According to DFT-r2SCAN, interstitial N neighboring interstitial O in diamond cubic elemental silicon in #227 (spin state with total moment 1 μB for defect charge 0 and 0 μB for defect charge -1) (remark: one charge is never the lowest (negative U); this method missed its lab check) has an acceptor level (0/-) above Ev of 0.76 eV and an acceptor level (0/-) below Ec of 0.01 eV.
At the DFT-r2SCAN level, interstitial Cl in niobium trialuminide in #139 (another low-energy site, Cl with 3 Al and 2 Nb neighbors, 1.35 Å from the nearest ideal Al lattice position) (remark: not checked against measurements) shows a relative energy E_rel with respect to the site most favoured by r2SCAN (Cl with 5 Al and 1 Nb neighbours, no zero-point correction) of 0.06 eV.